crystal, system, functional, remark, stable charge state q for EF anywhere in the Si0.5Ge0.5 band gap [e]
Si dangling bond (backed by three O) with added SH near the interface of SiO2 on Si0.5Ge0.5(001) strained to Si, 3.2 angstroms inside the SiO2 (amorphous) from interface 2, hybrid DFT (HSE06), one site in one model; shallow levels aren't counted; a lower structure may be missing; its depth differs with its charge, 0.00
P on Ge's site with added H near the interface of pseudomorphic Si0.5Ge0.5 on Si(001), "depth in Si0.5Ge0.5 = 3.5 Å, relative to interface 1", hybrid DFT (HSE06), one site in one model; shallow levels aren't counted; the passivant doesn't stay bonded at the defect, 0.00